Q: What does r²SCAN+SOC give for Ti₈V₂Fe (C2/m)?
A: The local orbital moment on V with [−0.02 0 1] as the spin quantisation axis is -0.023 μB, the local orbital moment on Fe with [−0.02 0 1] as the spin quantisation axis is 0.028 μB, the μ_orb of V (spins ∥ b) is -0.021 μB and the μ_orb of Fe (spins ∥ b) is 0.026 μB.

Task: estimate the r²SCAN with HSE06 band edges result for a niobium dopant on a titanium site in orthorhombic BaTiO₃ (in the growth that favours it most) (remark: further charges may be stable; By its imaginary polar vibration the perfect crystal would distort at 0 K, and these numbers are for the undistorted form).
Answer: formation energy (charge +1, Fermi level at VBM) -3.20 eV

Task: estimate the r²SCAN+rVV10 result for La₂AuSb₄ (P4̄m2).
Answer: Au-site V_zz 6.29 ×10²¹ V/m² and EFG asymmetry (Au) 0.00

Task: estimate the r²SCAN result for spinel FeCr₂S₄.
Answer: Fe-site V_zz 14.1 ×10²¹ V/m², EFG asymmetry (Fe) 0.17, Cr-site V_zz -0.75 ×10²¹ V/m², EFG asymmetry (Cr) 0.08, Cr quadrupolar coupling constant C_Q (absolute value) 2.73 MHz and highest ν_NQR(Cr) 1.36 MHz